Calculated properties

When Sc6HfZrO12 [Pm] is calculated with DFT (r2SCAN), the formation enthalpy is -3.7 eV atom⁻¹. We ran DFT (r2SCAN) on Mg2RhAl3 [R-3m] and found that its formation enthalpy is -0.5 eV atom⁻¹. When güggenite (MgCu2O3) is calculated with DFT (PBEsol), the formation enthalpy is -1.3 eV atom⁻¹. When RuRh3 [Pm-3m] is calculated with r2SCAN+SOC (remark: doubtful: it includes the strain energy of another functional's geometry), the formation enthalpy is 0.0 eV atom⁻¹.